compound; space group; system; functional; QS(Ir) [mm/s]; EFG tensor eigenvalue Vzz for Ir [×10²¹ V/m²]; Ir quadrupolar asymmetry parameter ηQ
Ga3Au2IrZrHf2; Amm2; Mössbauer signal from 193Ir nuclei; r2SCAN meta-GGA; -1.02; -6.60; 0.20